- HfTiZr2Se2O10 (space group Cm, no. 8): RPA@r²SCAN energy of mixing ΔE_mix (reference states: HfZrSeO5 and TiZrSeO5, both in space group Pm) 1.582 meV/atom